formation of solid iridium from Ir(CH$_2$CHCH$_2$)$_3$(g) and 18 H$_2$O(g) with release of 9 CO$_2$(g) and 51/2 H$_2$(g) by ωB97M(2) with measured sublimation enthalpies (remark: the same calculation in ωB97M-V missed its lab check) => reaction enthalpy at 298 K 6.48 eV
reaction Mo(C6H6)2(g) + 4 O3(g) → Mo(s) + C6H6(g) + 6 CO2(g) + 3 H2(g) by ωB97M-V with measured sublimation enthalpies (remark: this method missed its lab check) => reaction enthalpy at 298 K -34.38 eV
the reaction RhCp(CO)2(g) + 1/2 H2(g) → Rh(s) + CpH(g) + 2 CO(g) by ωB97M(2) with measured sublimation enthalpies (remark: the same calculation in ωB97M-V missed its lab check) => reaction enthalpy at 298 K 1.03 eV
the reaction Ru(PF3)5(g) + 10 NH3(g) → Ru(s) + 5 N2(g) + 5 PH3(g) + 15 HF(g) by ωB97M-V with measured sublimation enthalpies (remark: this method missed its lab check) => reaction enthalpy at 298 K 15.45 eV
the reaction Ni(iPr-amd)2(g) + 2 SiH4(g) → NiSi2(s) + 2 CH3CH(CH3)NCHCH3(g) + 2/3 CH3CHCH2(g) + 2 CH3CN(g) + 5 H2(g), iPr-amd: N,N'-diisopropylacetamidinate by ωB97M-V with measured sublimation enthalpies and rev-vdW-DF2's formation energy of the solid (remark: this method missed its lab check) => reaction enthalpy at 298 K 0.68 eV
the reaction MoBr4(g) + 4 SiH3N(CH3)2(g) → MoSi2(s) + 4 HN(CH3)2(g) + 2 SiBr2(g) + 4 H2(g) by ωB97M-V with measured sublimation enthalpies and rev-vdW-DF2's formation energy of the solid (remark: this method missed its lab check) => reaction enthalpy at 298 K -0.85 eV